formula	symmetry	theory	volume per atom [Å³/atom]
monoclinic Co5TeO7	#4	r2SCAN+U+rVV10	12.7